Calculated properties

gaseous Si(OH), name: hydroxosilicon by PBE0-D3(BJ)//ωB97X-D3(BJ) (remark: not checked against measurements) -> ionisation energy (vertical) 7.15 eV, adiabatic IP 6.77 eV, EA (vertical) 0.41 eV, adiabatic electron affinity (EA_a) 0.51 eV, anion vertical electron detachment energy (VEDE) 0.62 eV
In-Ga-Zn oxide (amorphous, 3:2:1 metal atomic ratio), O atom (bonded to 3 In and 1 Ga; 3.14 Å from the defect) at interstitial H (charge +1; as a hydroxyl; nearest metals In at 2.5 Å, In at 2.7 Å, In at 2.7 Å, In at 2.9 Å and Ga at 2.9 Å) by HSE06 on r2SCAN geometries (remark: such values missed their lab check; a learned potential made the glass) -> ¹⁷O quadrupolar coupling constant C_Q -3.02 MHz
the reaction CH2CHCHCH2* → CH2CHCHCH* + H* on Mo(110) by harmonic transition-state theory on rev-vdW-DF2 (remark: this method missed its lab check on barriers) -> log10 of the rate constant of the forward reaction in s⁻¹ at 200 °C 7.6, log10 of the rate constant of the forward reaction in s⁻¹ at 300 °C 8.6, log10 of the rate constant of the forward reaction in s⁻¹ at 400 °C 9.3, log10 of the backward rate constant in site⁻¹ s⁻¹ at 300 °C and unit coverages 4.0, log10 of the reactive sticking coefficient at 300 °C 0.0
tungsten impurity at the Σ5 (210)[001] symmetric tilt boundary in fcc rhodium, occupying Rh lattice sites, 1.24 solutes per nm² by LAK + Landauer transport (remark: the same calculation in r2SCAN missed its lab check on pure metals' clean boundaries; may not be converged) -> ΔγGB (specific resistance change from the clean GB) 0.054 fΩ m², area-specific resistance 0.355 fΩ m², mean electron reflectivity 45.8 %, area-normalised Landauer conductance, G/A 1.287 ×10¹⁵ S/m²
diamond cubic elemental silicon, substitutional ruthenium dopant by DFT-HSE06 -> nearest-neighbour Ru–Si distance, charge state 0 2.31 Å, distance of the Ru atom from the lattice site, charge 0 0.05 Å
disilicon dinitride oxide (Cmc2_1), substitutional boron on the oxygen site by r2SCAN with HSE06 band edges (remark: a further charge may be stable) -> maximum stable charge state, q_max 3 e, lowest thermodynamically stable charge state -2 e
amorphous InGaZnO4 generated with a cooling rate of 270 K/ps, In atom (neighbours O at 2.13, 2.13, 2.14, 2.16, 2.30 and 2.42 Å; nearest metal Zn at 3.01 Å), quenched sample no. 4, free of defects by LAK ΔSCF on r2SCAN geometries (remark: not checked against measurements; a learned potential made the glass) -> In 3d core-level binding energy shift relative to the In average in the defect-free film 0.02 eV
gas-phase dissociative electron attachment e⁻ + MoCl4(OiPr) → MoCl4 + OiPr⁻ by B2GP-PLYP-D3(BJ)//ωB97X-D3(BJ) (remark: not checked against measurements) -> thermodynamic energy threshold E_thr at 0 K 0.95 eV
uncovered (-111) face of HfO2 in the monoclinic phase, one impact of a neutral 50 eV Ar atom, incident along the normal, aimed at a point 0.1 Å from the middle of the widest gap between the top atoms, on a line that passes 0.30 Å from O 2.0 Å below the top and 1.78 Å from Hf 1.5 Å below the top, slab at 0 K by PBEsol on r2SCAN geometries (remark: not checked against measurements; one trajectory, not a mean) -> lasting energy change (of the relaxed slab holding the Ar and whatever left it, at rest, over the untouched slab and the free projectile) 7.87 eV
a-In-Ga-O (cation ratio In:Ga = 1:1), O atom (bonded to 2 In and 1 Ga at 1.86 to 2.17 Å), quenched sample no. 2, free of defects by LAK on r2SCAN geometries (remark: such values missed their lab check; a learned potential made the glass) -> ¹⁷O quadrupolar coupling constant C_Q 5.18 MHz
bare Ru(0001) surface, reaction [C6H15O3Si]* + HfCp(NMe2)3 → NMe2* + [C6H15O3Si]Hf(C5H5)(NMe2)2* (HfCp(NMe2)3 = (cyclopentadienyl)tris(dimethylamido)hafnium) at a full inhibitor layer of trimethoxy(propyl)silane (bound by Si(nPr)(OMe)3 → SiC6H15O3* + ½ H2; 1.9 per nm²), cell footprint 1.57 nm² by optB88-vdW//r2SCAN+rVV10 (remark: not checked against measurements) -> reaction energy to the adsorbed products, relative to the separated reactants 0.42 eV
one titanium atom on an unsupported 1H-WS2 monolayer with two neighbouring columns of sulfur removed, saddle-point geometry for through-sheet diffusion by r2SCAN+rVV10 -> absolute out-of-plane displacement from the sheet mid-plane 0.61 Å, net atomic charge of Ti from Bader analysis 1.33 e, site-projected moment of Ti (Hirshfeld scheme) 0.42 μB, net magnetic moment (spin) 2 μB, nearest-neighbour Ti–S distance 2.45 Å, nearest-neighbour Ti–W distance 2.49 Å